Relaxed structures from a DFT study of Al on Si's site next to B on Si's site in SiC (F-43m)

They can include metastable forms and reference structures, such as a clean host or a free molecule. Learned potentials proposed many of the starting structures, and made any amorphous part.

A periodic cell (AlBC128Si126), relaxed in HSE06:
256
Lattice="-8.6976 8.6976 8.6976 8.6976 -8.6976 8.6976 8.6976 8.6976 -8.6976" pbc="T T T"
Si 8.694 6.526 -6.525
Si 6.526 8.702 -6.522
C 7.608 5.437 -5.436
Si 8.694 4.35 -4.351
Si 4.347 4.35 -4.348
Si 6.519 6.528 -4.35
Si 4.341 8.692 -4.335
C 3.259 3.261 -3.259
C 5.434 5.437 -3.261
C 9.781 5.438 -3.264
C 7.605 7.616 -3.263
C 3.351 12.03 -3.317
C 5.371 9.743 -3.215
Si 2.169 4.348 -2.17
Si 6.519 4.348 -2.177
Si 10.867 4.348 -2.182
Si 4.344 6.522 -2.172
Si 8.692 6.528 -2.181
Si 2.177 8.702 -2.174
Si 6.507 8.699 -2.173
Si 4.352 10.871 -2.168
Si 2.216 13.045 -2.188
C 1.079 3.262 -1.079
C 5.435 3.26 -1.088
C 9.778 3.258 -1.096
C 3.259 5.433 -1.084
C 7.609 5.437 -1.089
C 1.087 7.613 -1.088
C 5.433 7.602 -1.077
C 3.25 9.793 -1.078
C 1.104 11.964 -1.1
Si -0.002 0.001 0.004
Si 13.044 0.012 0.012
Si 2.176 2.173 -0.001
Si 6.52 2.17 -0.002
Si 10.862 2.163 -0.018
Si 4.347 4.347 0.001
Si 8.689 4.339 -0.01
Si -0.012 4.351 0.012
Si 2.172 6.523 0.001
Si 6.52 6.52 0.002
Si 0.003 8.701 -0.001
Si 4.347 8.7 0
Si 2.172 10.874 0.004
Si 0.009 13.047 -0.006
C 3.261 -1.087 1.088
C 7.608 -1.084 1.091
C 11.958 -1.085 1.089
C 1.092 1.093 1.079
C 5.435 1.082 1.084
C 9.783 1.085 1.084
C 14.123 1.115 1.112
C 3.261 3.262 1.087
C 7.61 3.259 1.087
C 11.943 3.259 1.058
C 1.084 5.437 1.089
C 5.436 5.433 1.09
C 9.78 5.44 1.077
C 3.259 7.611 1.088
C 7.612 7.609 1.087
C 1.084 9.787 1.091
C 5.437 9.783 1.091
C -1.083 11.96 1.084
C 3.261 11.959 1.093
C 1.087 14.134 1.088
Si 10.858 4.308 2.147
Si 4.348 -2.174 2.177
Si 8.697 -2.173 2.176
Si 13.047 -2.172 2.177
Si 2.171 0.003 2.173
Si 6.523 0.001 2.176
Si 10.871 0 2.176
Si -0.005 2.171 2.176
Si 4.347 2.173 2.173
Si 8.698 2.169 2.174
Si 13.011 2.203 2.203
Si 2.171 4.348 2.177
Si 6.522 4.346 2.175
Si -2.203 4.384 2.203
Si -0.001 6.524 2.176
Si 4.348 6.523 2.174
Si 8.695 6.519 2.174
Si -2.17 8.697 2.174
Si 2.172 8.698 2.176
Si 6.523 8.695 2.175
Si -0.002 10.872 2.176
Si 4.348 10.871 2.176
Si -2.173 13.048 2.173
Si 2.173 13.047 2.177
C -1.064 1.063 3.209
C 3.262 -3.262 3.264
C 7.611 -3.261 3.263
C 11.958 -3.262 3.261
C 1.088 -1.088 3.261
C 5.436 -1.085 3.263
C 9.785 -1.086 3.262
C 14.13 -1.085 3.263
C 3.26 1.089 3.262
C 7.612 1.09 3.263
C 11.954 1.084 3.265
C 1.085 3.265 3.262
C 5.436 3.261 3.261
C 9.79 3.259 3.262
C -1.084 5.441 3.265
C 3.262 5.437 3.261
C 7.613 5.435 3.263
C -3.26 7.605 3.262
C 1.086 7.61 3.262
C 5.437 7.609 3.263
C -1.09 9.783 3.263
C 3.261 9.784 3.263
C -3.262 11.959 3.261
C 1.085 11.959 3.263
Si 8.697 -4.351 4.349
Si 4.349 -4.35 4.348
Si 2.172 -2.172 4.346
Si 6.527 -2.17 4.348
Si -0.011 0.01 4.338
Si 4.347 0.003 4.347
Si 8.71 0.011 4.349
Si 2.169 2.178 4.348
Si 6.525 2.177 4.348
Si 8.701 4.348 4.348
Si 4.348 4.35 4.349
Si -4.349 8.693 4.348
Si -0.012 8.684 4.349
Si 4.35 8.698 4.349
Si -2.177 10.87 4.348
Si 2.169 10.868 4.348
Si 10.868 -2.179 4.35
Al -2.18 2.18 4.386
Si 10.915 2.203 4.352
Si 0.006 4.356 4.363
Si -2.203 6.48 4.352
Si 2.179 6.527 4.35
Si 6.523 6.523 4.351
B -4.169 4.169 4.565
C 5.438 -3.259 5.435
C 9.781 -3.266 5.436
C 3.259 -1.084 5.434
C 7.618 -1.08 5.434
C 11.945 -1.1 5.437
C 1.081 1.093 5.434
C 5.437 1.091 5.434
C 9.806 1.108 5.433
C 3.261 3.264 5.436
C 7.614 3.263 5.434
C -3.333 5.346 5.381
C 1.099 5.45 5.437
C 5.436 5.438 5.438
C 9.792 5.429 5.44
C -5.43 7.603 5.44
C -1.108 7.589 5.433
C 3.266 7.613 5.436
C 7.613 7.608 5.44
C -3.264 9.781 5.434
C 1.079 9.777 5.434
C 5.438 9.784 5.436
C -1.091 11.958 5.434
C 3.259 11.957 5.435
C -1.046 3.326 5.482
Si 8.695 -6.523 6.53
Si 6.524 -4.348 6.521
Si 4.349 -2.17 6.516
Si 8.702 -2.173 6.521
Si 2.169 0.005 6.517
Si 6.529 0.008 6.517
Si -0.002 2.19 6.524
Si 4.349 2.178 6.521
Si 8.709 2.18 6.52
Si -2.173 4.345 6.529
Si 6.525 4.348 6.522
Si 2.175 4.354 6.525
Si -4.348 6.482 6.509
Si -0.004 6.52 6.524
Si 4.349 6.528 6.528
Si 8.7 6.52 6.529
Si -6.521 8.695 6.529
Si -2.181 8.686 6.52
Si 2.172 8.693 6.521
Si 6.523 8.7 6.53
Si -4.349 10.87 6.522
Si -0.008 10.866 6.517
Si 4.348 10.871 6.521
C 7.605 -7.606 7.619
C 5.434 -5.434 7.608
C 3.259 -3.259 7.602
C 7.613 -3.261 7.605
C 1.085 -1.085 7.607
C 5.439 -1.08 7.601
C -1.09 1.09 7.608
C 3.26 1.088 7.609
C 7.616 1.092 7.607
C -3.26 3.259 7.621
C 1.095 3.264 7.62
C 5.437 3.262 7.61
C -5.435 5.435 7.621
C -1.096 5.447 7.62
C 3.264 5.439 7.613
C 7.611 5.433 7.608
C -7.61 7.609 7.612
C -3.267 7.593 7.598
C 1.085 7.61 7.61
C 5.435 7.618 7.619
C -5.433 9.784 7.608
C -1.093 9.779 7.607
C 3.26 9.782 7.605
Si 6.514 -6.515 8.71
Si 4.345 -4.346 8.684
Si 2.174 -2.174 8.687
Si 6.534 -2.165 8.68
Si -0.003 0.003 8.694
Si 4.358 0.008 8.687
Si -2.174 2.173 8.701
Si 2.177 2.177 8.7
Si 6.528 2.177 8.695
Si -4.346 4.346 8.704
Si -0.002 4.35 8.697
Si 4.35 4.35 8.699
Si -6.522 6.522 8.701
Si -2.177 6.525 8.702
Si 2.174 6.525 8.698
Si 6.524 6.521 8.697
Si -4.35 8.688 8.691
Si -0.004 8.695 8.696
C 7.582 -5.425 9.81
C 5.438 -3.246 9.756
C 3.257 -1.083 9.775
C 7.612 -1.086 9.782
C 1.088 1.085 9.785
C 5.439 1.087 9.784
C -1.086 3.261 9.788
C 3.264 3.261 9.788
C -3.262 5.436 9.79
C 1.086 5.438 9.786
C 5.436 5.436 9.785
C 7.604 7.605 9.777
Si 4.389 -2.161 10.845
Si 2.178 0.003 10.872
Si 0.002 2.174 10.873
Si 4.351 2.175 10.872
Si -2.173 4.349 10.874
Si 2.174 4.349 10.872
C 3.19 -3.19 11.841
C 5.206 -5.206 11.977
C 1.097 -1.098 11.953
C -1.081 1.081 11.96
C 3.262 1.084 11.96
C -3.259 3.259 11.961
C 1.088 3.26 11.96
Si -2.172 2.172 13.049
Si 2.174 2.174 13.049
Si 2.178 -2.179 13.084
Si 0.002 -0.002 13.057
C 1.089 1.085 14.138
C -1.087 3.259 14.134

A periodic cell (AlBC128Si126, charge -1, net moment 1 μB), relaxed in HSE06:
256
Lattice="-8.6976 8.6976 8.6976 8.6976 -8.6976 8.6976 8.6976 8.6976 -8.6976" pbc="T T T"
Si 6.53 8.699 -6.524
C 7.609 5.437 -5.436
Si 4.347 4.35 -4.348
Si 8.696 4.351 -4.349
Si 6.521 6.529 -4.35
Si 4.34 8.695 -4.337
C 3.259 3.262 -3.261
C 7.609 3.262 -3.262
C 11.957 3.261 -3.262
C 5.435 5.437 -3.26
C 9.783 5.438 -3.262
C 7.606 7.616 -3.263
C 3.331 12.032 -3.327
C 5.371 9.745 -3.221
Si 13.046 2.175 -2.173
Si 10.869 4.35 -2.175
Si 6.523 4.351 -2.173
Si 4.344 6.524 -2.173
Si 8.694 6.529 -2.176
Si 2.176 8.705 -2.175
Si 6.505 8.704 -2.178
Si 4.339 10.895 -2.198
Si 2.21 13.042 -2.205
C 11.958 1.087 -1.088
C 1.081 3.262 -1.082
C 5.436 3.262 -1.087
C 9.781 3.261 -1.09
C 3.258 5.434 -1.085
C 7.613 5.437 -1.084
C 5.434 7.604 -1.079
C 3.251 9.798 -1.087
C 1.099 11.964 -1.099
Si 0.001 -0.001 0.001
Si 8.695 0 0
Si 13.045 0.009 0.01
Si 2.177 2.173 -0.003
Si 6.523 2.173 -0.001
Si 10.867 2.173 -0.003
Si -0.009 4.35 0.01
Si 4.348 4.349 0.001
Si 8.703 4.349 0.006
Si 2.172 6.525 0
Si 6.522 6.523 0.003
Si 0 8.7 0
Si 4.345 8.706 -0.007
Si 2.172 10.875 -0.002
Si 0.008 13.046 -0.009
C 7.607 -1.084 1.089
C 11.957 -1.086 1.089
C 1.095 1.09 1.077
C 5.434 1.084 1.084
C 9.782 1.087 1.086
C 14.128 1.103 1.105
C -1.104 3.267 1.105
C 3.261 3.262 1.087
C 7.61 3.261 1.088
C 11.947 3.264 1.076
C 1.085 5.438 1.089
C 5.436 5.435 1.089
C 9.795 5.433 1.097
C -1.087 7.613 1.086
C 3.26 7.614 1.086
C 7.613 7.609 1.088
C 1.084 9.788 1.089
C 5.436 9.785 1.087
C -1.085 11.961 1.084
C 3.261 11.96 1.088
C 1.088 14.133 1.086
Si 8.695 -2.172 2.174
Si 13.047 -2.171 2.176
Si 2.173 0 2.171
Si 6.523 0.002 2.175
Si 10.871 0.003 2.178
Si -0.002 2.167 2.174
Si 4.347 2.173 2.173
Si 8.702 2.178 2.178
Si 13.025 2.193 2.199
Si 2.171 4.348 2.176
Si 6.524 4.349 2.176
Si 10.899 4.348 2.202
Si -2.194 4.37 2.199
Si -0.003 6.524 2.178
Si 4.348 6.525 2.173
Si 8.704 6.521 2.177
Si -2.178 8.693 2.178
Si 2.172 8.7 2.174
Si 6.524 8.698 2.172
Si -0.002 10.872 2.175
Si 4.348 10.873 2.172
Si -2.173 13.048 2.173
Si 2.174 13.046 2.173
Si -0.001 15.222 2.171
C -1.059 1.058 3.207
C 3.262 -3.263 3.262
C 7.609 -3.261 3.262
C 11.956 -3.262 3.261
C 1.091 -1.091 3.26
C 5.435 -1.086 3.262
C 9.782 -1.087 3.262
C 14.13 -1.086 3.262
C 3.26 1.088 3.261
C 7.611 1.09 3.262
C 11.952 1.084 3.264
C 1.086 3.265 3.262
C 5.435 3.261 3.262
C 9.786 3.262 3.262
C -1.084 5.443 3.264
C 3.262 5.439 3.261
C 7.611 5.436 3.263
C -3.262 7.609 3.262
C 1.087 7.613 3.262
C 5.436 7.612 3.261
C -1.09 9.784 3.262
C 3.261 9.786 3.262
C -3.262 11.96 3.261
C 1.085 11.96 3.262
Si 4.349 -4.35 4.348
Si 2.173 -2.174 4.347
Si 6.525 -2.171 4.349
Si -0.009 0.009 4.336
Si 4.346 0.002 4.348
Si 8.707 0.011 4.35
Si 2.168 2.177 4.348
Si 6.524 2.176 4.349
Si 4.347 4.35 4.349
Si 8.704 4.349 4.349
Si 6.524 6.524 4.349
Si -4.35 8.691 4.349
Si -0.011 8.688 4.35
Si 4.35 8.7 4.349
Si -2.176 10.871 4.349
Si 2.171 10.87 4.349
Si 10.866 -2.178 4.35
Al -2.182 2.182 4.375
Si 10.908 2.211 4.355
B -4.329 4.329 4.4
Si 0.002 4.357 4.361
Si -2.212 6.487 4.355
Si 2.178 6.529 4.35
C 7.609 -5.437 5.437
C 5.436 -3.26 5.436
C 9.779 -3.266 5.436
C 3.26 -1.085 5.436
C 7.614 -1.082 5.435
C 11.944 -1.1 5.436
C 1.082 1.091 5.435
C 5.435 1.089 5.436
C 9.799 1.102 5.433
C 3.26 3.262 5.437
C 7.611 3.262 5.434
C -3.335 5.366 5.371
C 5.435 5.438 5.437
C 9.787 5.435 5.437
C 1.099 5.451 5.436
C -5.435 7.608 5.437
C -1.103 7.596 5.433
C 3.265 7.616 5.436
C 7.611 7.61 5.438
C -3.263 9.784 5.434
C 1.081 9.781 5.435
C 5.437 9.786 5.437
C -1.048 3.326 5.477
Si 8.696 -6.524 6.527
Si 6.522 -4.348 6.524
Si 10.867 -4.349 6.526
Si 4.347 -2.172 6.523
Si 8.698 -2.173 6.524
Si 2.168 0.004 6.521
Si 6.525 0.004 6.522
Si -0.007 2.193 6.52
Si 4.346 2.174 6.525
Si 8.707 2.179 6.52
Si 6.524 4.348 6.521
Si -2.198 4.358 6.499
Si 2.173 4.353 6.524
Si -4.345 6.488 6.493
Si -0.007 6.521 6.523
Si 4.349 6.528 6.526
Si 8.703 6.519 6.521
Si -6.52 8.692 6.521
Si -2.179 8.688 6.52
Si 2.172 8.697 6.524
Si 6.524 8.699 6.527
Si -4.348 10.871 6.521
Si -0.004 10.87 6.522
C 7.607 -7.607 7.616
C 5.434 -5.435 7.611
C 3.26 -3.26 7.609
C 7.61 -3.26 7.61
C 1.087 -1.087 7.612
C 5.436 -1.084 7.608
C 9.783 -1.085 7.61
C -1.091 1.09 7.606
C 3.261 1.084 7.613
C 7.613 1.091 7.608
C -3.263 3.263 7.61
C 1.094 3.264 7.618
C 5.435 3.262 7.61
C -5.437 5.436 7.611
C -1.101 5.446 7.611
C 3.263 5.439 7.612
C 7.61 5.433 7.606
C -7.61 7.61 7.609
C -3.267 7.598 7.598
C 1.085 7.611 7.61
C 5.435 7.616 7.615
C -5.434 9.785 7.606
C -1.091 9.782 7.608
Si 6.517 -6.518 8.709
Si 4.347 -4.347 8.699
Si 2.175 -2.176 8.703
Si 6.525 -2.17 8.695
Si -0.004 0.003 8.694
Si 4.348 -0.005 8.704
Si -2.179 2.179 8.689
Si 2.174 2.175 8.7
Si 6.524 2.175 8.697
Si -4.348 4.348 8.691
Si 4.348 4.35 8.699
Si -0.009 4.352 8.69
Si -6.52 6.52 8.693
Si -2.178 6.525 8.695
Si 2.172 6.525 8.698
Si 6.525 6.52 8.694
Si -4.349 8.689 8.688
C 5.433 -3.25 9.773
C 3.264 -1.098 9.795
C 1.088 1.084 9.786
C 5.436 1.087 9.785
C -1.088 3.261 9.784
C 3.263 3.261 9.787
C -3.263 5.436 9.786
C 1.083 5.438 9.783
C 5.435 5.436 9.784
C -5.436 7.609 9.783
C 7.607 7.602 9.774
Si 4.349 -2.202 10.9
Si 2.176 -0.007 10.875
Si 0 2.173 10.87
Si 4.349 2.173 10.874
Si -2.175 4.349 10.869
Si 2.172 4.349 10.87
Si -4.349 6.523 10.87
C 5.243 -5.244 11.96
C 3.316 -3.317 12.005
C 1.101 -1.102 11.963
C -1.083 1.082 11.96
C 3.261 1.086 11.96
C -3.26 3.26 11.96
C 1.086 3.261 11.959
Si 0.008 -0.008 13.048
Si -2.172 2.172 13.046
Si 2.173 2.173 13.047
Si -0.003 4.347 13.046
Si 2.206 -2.206 13.052
C 1.087 1.086 14.136

A periodic cell (AlBC128Si126, charge -2), relaxed in HSE06:
256
Lattice="-8.6976 8.6976 8.6976 8.6976 -8.6976 8.6976 8.6976 8.6976 -8.6976" pbc="T T T"
C 9.768 7.606 -5.454
C 7.606 9.769 -5.454
Si 6.52 6.52 -4.359
Si 10.857 6.527 -4.366
Si 8.693 8.693 -4.367
Si 6.527 10.857 -4.366
C 7.611 3.257 -3.259
C 5.434 5.434 -3.26
C 9.783 5.435 -3.263
C 7.608 7.609 -3.264
C 5.434 9.783 -3.263
Si 6.522 4.347 -2.177
Si 10.871 4.349 -2.178
Si 4.347 6.522 -2.177
Si 8.696 6.524 -2.18
Si 6.523 8.696 -2.18
Si 4.349 10.871 -2.178
C 7.61 1.086 -1.087
C 5.436 3.261 -1.088
C 9.788 3.257 -1.087
C 3.261 5.436 -1.088
C 7.611 5.435 -1.088
C 11.953 5.44 -1.088
C 1.085 7.61 -1.087
C 5.435 7.611 -1.088
C 3.257 9.788 -1.087
C 5.44 11.954 -1.088
Si 4.34 -0.001 0
Si 8.699 -0.001 -0.001
Si 2.166 2.166 0.015
Si 6.521 2.174 0
Si 10.883 2.164 -0.002
Si 15.22 2.166 -0.015
Si -0.001 4.34 0
Si 8.699 4.346 -0.001
Si 13.042 4.35 -0.003
Si 4.35 4.35 0.002
Si 2.173 6.521 0
Si 6.525 6.525 0
Si 4.346 8.699 -0.001
Si 2.164 10.883 -0.002
Si 4.35 13.042 -0.003
Si 2.165 15.221 -0.016
C 7.609 -1.086 1.086
C 11.96 -1.088 1.087
C 1.128 1.128 1.131
C 5.435 1.087 1.087
C 9.785 1.085 1.087
C 14.134 1.084 1.086
C 3.271 3.271 1.087
C 7.61 3.261 1.087
C 11.958 3.26 1.087
C 1.087 5.435 1.087
C 5.439 5.44 1.086
C 9.784 5.436 1.087
C -1.086 7.61 1.086
C 3.261 7.61 1.087
C 7.612 7.612 1.087
C 1.085 9.785 1.087
C 5.435 9.784 1.087
C -1.089 11.961 1.087
C 3.26 11.959 1.087
C 1.084 14.134 1.086
Si 15.226 -0.058 2.132
Si -0.059 15.226 2.132
Si 4.342 -2.171 2.17
Si 8.699 -2.173 2.172
Si 2.164 0.012 2.169
Si 6.521 0.002 2.176
Si 10.88 -0.005 2.17
Si 0.012 2.165 2.169
Si 4.346 2.176 2.178
Si 8.699 2.173 2.174
Si 13.054 2.163 2.166
Si -2.172 4.342 2.17
Si 2.176 4.347 2.178
Si 10.872 4.345 2.175
Si 6.524 4.351 2.177
Si 0.002 6.521 2.176
Si 4.35 6.524 2.177
Si 8.697 6.523 2.179
Si 2.172 8.699 2.174
Si 6.523 8.697 2.179
Si -0.005 10.88 2.17
Si 4.345 10.872 2.175
Si 2.163 13.054 2.166
C 7.61 -3.258 3.257
C 5.436 -1.087 3.261
C 9.785 -1.086 3.26
C 14.119 -1.089 3.272
C 3.271 1.085 3.272
C 7.609 1.09 3.265
C 11.957 1.087 3.261
C 1.085 3.271 3.272
C 5.437 3.264 3.264
C 9.782 3.259 3.26
C 14.133 3.259 3.259
C -1.088 5.436 3.261
C 3.264 5.438 3.264
C 7.609 5.436 3.262
C 11.956 5.434 3.263
C -3.258 7.61 3.257
C 1.09 7.609 3.265
C 5.436 7.61 3.262
C -1.087 9.785 3.26
C 3.259 9.782 3.26
C 1.087 11.958 3.261
C 5.434 11.956 3.263
C -1.089 14.119 3.272
C 3.259 14.133 3.259
Si 6.522 -2.174 4.347
Si 10.88 -2.176 4.341
Si 8.698 0.001 4.349
Si 13.046 -0.006 4.345
Si 2.176 2.176 4.347
Si 10.872 2.173 4.347
Si 13.046 4.344 4.347
Si -2.174 6.522 4.347
Si 0.001 8.699 4.349
Si -2.177 10.88 4.341
Si 2.173 10.872 4.347
Si -0.007 13.046 4.345
Si 4.344 13.047 4.347
Si 4.35 0.003 4.351
Si 6.524 2.184 4.36
Si 8.695 4.348 4.355
Si 0.003 4.35 4.351
Si 4.354 4.355 4.358
Si 2.184 6.524 4.36
Si 6.526 6.526 4.362
Si 10.864 6.52 4.359
Si 4.348 8.696 4.355
Si 8.693 8.693 4.363
Si 6.52 10.864 4.359
C 7.61 -5.424 5.423
C 5.433 -3.259 5.433
C 9.788 -3.261 5.431
C 3.256 -1.088 5.431
C 7.61 -1.088 5.436
C 11.954 -1.086 5.439
C 1.084 1.085 5.432
C 5.439 1.087 5.441
C 9.782 1.09 5.438
C -1.088 3.256 5.431
C 3.262 3.263 5.438
C 7.605 3.274 5.449
C 11.958 3.26 5.436
C -3.26 5.433 5.433
C 1.087 5.439 5.441
C 5.437 5.437 5.439
C 9.771 5.427 5.437
C -5.424 7.61 5.423
C -1.088 7.611 5.436
C 3.274 7.606 5.449
C 7.61 7.61 5.44
C -3.261 9.788 5.431
C 1.089 9.782 5.438
C 5.427 9.771 5.437
C 3.26 11.958 5.436
Si 6.52 -4.352 6.521
Si 10.869 -4.355 6.524
Si 4.343 -2.174 6.519
Si 8.698 -2.177 6.521
Si 2.172 0.001 6.519
Si 6.524 0.002 6.525
Si 10.869 0.001 6.523
Si 0.001 2.173 6.519
Si 4.354 2.182 6.528
Si 8.694 2.185 6.527
Si -2.174 4.344 6.519
Si 2.181 4.354 6.528
Si 10.864 4.352 6.524
Si -4.352 6.52 6.521
Si 0.002 6.525 6.525
Si -2.177 8.699 6.521
Si 2.185 8.694 6.527
Si -4.355 10.869 6.524
Si 0.001 10.869 6.523
Si 4.352 10.865 6.525
Si 6.531 4.39 6.564
Si 4.389 6.532 6.564
Si 8.676 6.519 6.563
Si 6.519 8.676 6.563
C 7.559 -7.559 7.559
C 5.423 -5.424 7.61
C 9.784 -5.437 7.609
C 7.61 -3.262 7.609
C 1.085 -1.086 7.609
C 5.434 -1.088 7.609
C -1.087 1.086 7.609
C 3.261 1.087 7.609
C 7.61 1.087 7.612
C 1.087 3.261 7.609
C 5.435 3.263 7.611
C 9.771 3.274 7.614
C -5.424 5.423 7.61
C -1.088 5.434 7.609
C 3.262 5.435 7.611
C -7.56 7.559 7.559
C -3.262 7.61 7.609
C 1.087 7.61 7.612
C -5.437 9.784 7.609
C 3.274 9.772 7.614
C 7.54 5.505 7.682
C 5.504 7.54 7.682
Si 2.171 -2.173 8.697
Si 6.523 -2.177 8.697
Si 0.001 0.002 8.697
Si 4.348 0.002 8.697
Si 8.696 0.002 8.697
Si -2.173 2.172 8.697
Si 2.181 2.181 8.698
Si 6.523 2.184 8.698
Si 0.001 4.348 8.697
Si 4.38 4.38 8.705
Si 8.66 4.391 8.693
Si -2.177 6.523 8.696
Si 2.184 6.523 8.698
B 6.517 6.517 8.721
Si 4.391 8.661 8.693
Al 8.657 8.657 8.706
C 5.49 5.49 9.718
C 7.609 -5.437 9.784
C 5.434 -3.261 9.785
C 3.26 -1.087 9.785
C 1.089 1.089 9.784
C 5.436 1.087 9.783
C -1.087 3.26 9.785
C 3.269 3.27 9.78
C -3.262 5.434 9.785
C 1.087 5.436 9.783
C 7.479 7.48 9.758
C -5.437 7.609 9.784
Si 6.515 4.384 10.838
Si 4.384 6.515 10.838
Si 4.347 -2.176 10.873
Si 2.173 0 10.876
Si 6.524 0.001 10.869
Si 0 2.174 10.876
Si 4.349 2.182 10.869
Si -2.176 4.348 10.873
Si 2.181 4.35 10.869
C 5.437 3.271 11.948
C 3.271 5.437 11.948
C 1.086 -1.087 11.961
C -1.087 1.086 11.961
C 3.263 1.089 11.957
C 1.089 3.263 11.957
Si 4.35 -0.001 13.042
Si 4.349 4.35 13.039
Si -0.001 4.351 13.042
Si 2.171 2.171 13.05
C 1.087 1.087 14.134
C 3.262 3.262 14.131
Si 2.167 -0.019 15.225
Si -0.02 2.168 15.225
